First-principles data

| formula | symmetry | method | spontaneous polarization [μC/cm2] |
|---|---|---|---|
| F₃RbSn | Pnma | r2SCAN, at 0 K, by one route | 0 |